First-principles data

At the HSE06 level, C23H45N3O3 [#1] shows a calculated band gap of 6.4 eV.
At the r2SCAN level, La2AuGaAl6 [#99] shows a wavelength (dip in reflectance) of 460 nm and a reflectance (dip in reflectance) of 56 %.
According to r2SCAN, Cu2O3 [Cmmm] has a wavelength (dip in reflectance) of 580 nm and a reflectance (dip in reflectance) of 42 %.
According to r2SCAN, La2Ir4GaSb3 [P-4m2] has a formation energy of -0.8 eV/atom.
At the r2SCAN level, MnGeOTe [#11] shows a mean Bader charge (Mn) of 0.96 e, a mean Bader charge (Ge) of 1.25 e, a mean Bader charge (O) of -1.27 e and a mean Bader charge (Te) of -0.94 e.
According to r2SCAN, Fe3Co [#123] has a resistivity times mean free path along worst axis of 11.1 ×10⁻¹⁶ Ω m² and a spin polarisation of current of 66 %.
At the r2SCAN level, Ni2In2Ga [Immm] shows an interband ε2 (3 eV) of 16 and an interband ε2 (5 eV) of 8.3.
According to r2SCAN, Sr3CaMg3 [#65] has an interband ε2 (3 eV) of 4.9 and an interband ε2 (5 eV) of 1.4.